DFT results

| Crystal | Symmetry | Method | Birefringence | Refractive index | measured |
|---|---|---|---|---|---|
| Ru2Ge3 | P-4c2, tetragonal | r²SCAN, of the electrons alone, at long wavelengths | 0.264 | 4.806 | - |
| Na5Ca3Sb2O10 | P1, triclinic | r²SCAN+U, of the electrons alone, at long wavelengths | 0.111 | 1.860 | - |
| alpha-SrSiO3 | - | r²SCANh, of the electrons alone, at long wavelengths | 0.034 | 1.604 | refractive index 1.599 (at 589 nm, in the basal plane) |
| La2Zr2O7 | Fd-3m | r²SCANh, of the electrons alone, at long wavelengths | 0.000 | 2.061 | - |
| C-type GaP3O9 | - | r²SCAN, of the electrons alone, at long wavelengths | 0.016 | 1.625 | - |
| Cu2GaAlSe2S2 | C2 | B3LYP, of the electrons alone, at long wavelengths | 0.017 | 2.520 | - |
| Sr2Si5N8 | Pmn21 | r²SCAN, of the electrons alone, at long wavelengths | 0.020 | 2.065 | - |
| LaGaTe2 | P2_1/m, monoclinic | HSEsol, of the electrons alone, at long wavelengths | 0.352 | 3.707 | - |
| Bi2MoO6 | Aea2, orthorhombic | HSE06, of the electrons alone, at long wavelengths | 0.096 | 2.281 | - |
| PbPdF4 | I4/mcm, tetragonal | PBE0, of the electrons alone, at long wavelengths | 0.044 | 1.741 | - |
| R-Nb2O5 | - | r²SCAN0, of the electrons alone, at long wavelengths | 0.079 | 2.034 | Nb2O5 (B, C2/c): refractive index 2.64 (at 632.8 nm) |
| Pb7Ti3O20 | Cmmm, orthorhombic | r²SCAN, of the electrons alone, at long wavelengths | 0.147 | 2.579 | - |